clean (101) face of TiO₂ in the anatase structure, surface Ti atom (bonded to 5 O, and to F of the adsorbate; 0.6 Å below the adsorbate-free surface's top heavy atom) beside reacted SiF4 (split into F3Si (on O and Ti) and F (on Ti)), at a coverage of 0.86/nm²
functional: r2SCAN ΔSCF on r2SCAN+rVV10 geometries
remark: its lab check passed, but had no case like this; other products may be lower; less sure, as electrons probably drifted into a level that the hole pulls down; less sure for a transition metal in a compound
EB(Ti 2p3/2) − EB(substrate Ti 2p3/2): 0.50 eV
screening component of the substrate-referenced titanium 2p3/2 binding-energy shift: 0.29 eV

bare (100) face of TiN, surface Ti atom (bonded to 5 N, and to O of the adsorbate; level with the adsorbate-free surface's top heavy atom) beside the adsorbed product of the step CoCp(CO)2 → Co(C5H5)(CO)* + CO*, at a coverage of 0.86/nm²
functional: PBEsol ΔSCF on r2SCAN+rVV10 geometries
remark: its lab check passed, but had no case like this; the product may have lower forms
EB(Ti 2p3/2) − EB(substrate Ti 2p3/2): 0.26 eV

(2×2)-O_fcc/Ir(111) at θ_O = 0.25, Ti atom (bonded to 4 I, and to O and 2 Ir of the surface) of intact adsorbed TiI4, at a coverage of 0.98/nm²
functional: PBEsol ΔSCF on r2SCAN+rVV10 geometries
remark: not checked against measurements; at best metastable, as a reacted form is lower; a bond of the surface opens; less sure for a transition metal in a compound
core-level Ti 2p3/2 binding-energy shift (relative to Ti bonded to 4 I in gaseous titanium tetraiodide, after adding the adsorbate-free surface's work function): -2.40 eV

bare C54-phase TiSi₂(001), surface Ti atom (bonded to 8 Si, and to Cl of the adsorbate; 0.1 Å above the adsorbate-free surface's top heavy atom; one of 4 alike) beside reacted GeCl4 (split into Ge (on Si) and 4 × Cl (on Ti)), at a coverage of 0.64/nm²
functional: r2SCAN ΔSCF on r2SCAN+rVV10 geometries
remark: its lab check passed, but had no case like this; the thin slab distorts; the surface is metastable, as it has a lower form; other products may be lower
EB(Ti 2p3/2) − EB(substrate Ti 2p3/2): 0.89 eV
Ti 2p3/2 BE shift from the substrate line (initial-state part only): 1.11 eV
screening component of the substrate-referenced titanium 2p3/2 binding-energy shift: -0.22 eV

amorphous Al2O3 with 7.2 OH per nm², Ti atom (in Cl3Ti; bonded to 3 Cl, and to O of the surface) of the adsorbed product of the step O-H* + TiCl4 → O-TiCl3* + HCl, coverage 0.90 per nm²
functional: HSE06 ΔSCF on r2SCAN+rVV10 geometries
remark: not checked against measurements; one small patch, and a learned potential made the glass; the surface is metastable, as it has a lower form; the product may have lower forms; less sure, as electrons probably drifted into a level that the hole pulls down; less sure for a transition metal in a compound
Ti 2p3/2 core-level shift with respect to Ti bound to 4 Cl atoms in gaseous TiCl₄: -1.98 eV

amorphous Ta2O5 with 4.7 OH per nm², Ti atom (in C9H21O3Ti; bonded to 3 O, and to 3 O of the surface) of the adsorbed product of the step O-H* + Ti(OiPr)4 → O-Ti(OiPr)3* + iPrOH, coverage 0.79 per nm²
functional: HSE06 ΔSCF on r2SCAN+rVV10 geometries
remark: not checked against measurements; one small patch, and a learned potential made the glass; the surface is metastable, as it has a lower form; the product may have lower forms; less sure for a transition metal in a compound
core-level Ti 2p3/2 binding-energy shift (relative to Ti bonded to 4 O in gaseous Ti(OiPr)4): 0.15 eV

(111) facet of Y₂O₃ in the bixbyite structure, hydroxylated to 3.1 bridging OH per nm², Ti atom (in Cl3Ti; bonded to 3 Cl, and to 2 O of the surface) of the adsorbed product of the step O-H* + TiCl4 → O-TiCl3* + HCl, at a coverage of 0.52/nm²
functional: r2SCAN ΔSCF on r2SCAN+rVV10 geometries
remark: not checked against measurements; the product may have lower forms; less sure, as electrons probably drifted into a level that the hole pulls down; less sure for a transition metal in a compound
Ti 2p3/2 core-level shift with respect to Ti bound to 4 Cl atoms in gaseous TiCl₄: -4.14 eV
final-state effect on the Ti 2p3/2 core-electron binding energy shift from Ti bonded to 4 Cl in gaseous TiCl₄: -0.91 eV

hydroxylated monoclinic ZrO₂(1̄11) surface (4.5 bridging OH/nm²), Ti atom (in Cl3Ti; bonded to 3 Cl, and to 2 O of the surface) of the adsorbed product of the step O-H* + TiCl4 → O-TiCl3* + HCl, at a coverage of 0.75/nm²
functional: r2SCAN ΔSCF on r2SCAN+rVV10 geometries
remark: not checked against measurements; the product may have lower forms; less sure, as electrons probably drifted into a level that the hole pulls down; less sure for a transition metal in a compound
Ti 2p3/2 core-level shift with respect to Ti bound to 4 Cl atoms in gaseous TiCl₄: -2.86 eV
final-state effect on the Ti 2p3/2 core-electron binding energy shift from Ti bonded to 4 Cl in gaseous TiCl₄: -1.20 eV

(OH + H)/Si(100)-(2×1) (one pair per dimer, all OH on one side of the row), Ti atom (bonded to 4 Br, and to O of the surface) of intact adsorbed TiBr4, at a coverage of 0.85/nm²
functional: PBEsol ΔSCF on r2SCAN+rVV10 geometries
remark: not checked against measurements; the surface is metastable, as it has a lower form; less sure, as electrons probably drifted into a level that the hole pulls down; less sure for a transition metal in a compound
Ti 2p3/2 core-level shift with respect to Ti bound to 4 Br atoms in gaseous TiBr₄: -2.72 eV

bare Mo(110), Ti atom (in C4H12N2Ti; bonded to 2 N, and to 2 Mo of the surface) of the adsorbed product of the step Ti(NMe2)3* → Ti(NMe2)2* + NMe2* (earlier: Ti(NMe2)4 dissociates at its bond to NMe2), coverage 0.89 per nm²
functional: PBEsol ΔSCF on r2SCAN+rVV10 geometries
remark: not checked against measurements; the product may have lower forms; less sure for a transition metal in a compound
core-level Ti 2p3/2 binding-energy shift (relative to Ti bonded to 4 N in gaseous Ti(NMe2)4, after adding the adsorbate-free surface's work function): -1.56 eV

GaAs(110) with 1 ML of OH on Ga and 1 ML of H on As (1 ML = one per top-layer atom of that element), Ti atom (in Cl3Ti; bonded to 3 Cl, and to O of the surface) of the adsorbed product of the step O-H* + TiCl4 → O-TiCl3* + HCl, at a coverage of 0.74/nm²
functional: PBEsol ΔSCF on r2SCAN+rVV10 geometries
remark: not checked against measurements; the surface is metastable, as it has a lower form; the product may have lower forms; less sure, as electrons probably drifted into a level that the hole pulls down; less sure for a transition metal in a compound
Ti 2p3/2 core-level shift with respect to Ti bound to 4 Cl atoms in gaseous TiCl₄: -2.81 eV